DFT results

With DFT (LDA), we obtain for S1 Se1 Zr1 [P2_1/m, No. 11] ((100) biaxial strain, ε = +1.5%) (remark: without LO-TO splitting) a highest Γ-point phonon frequency of 309 cm-1.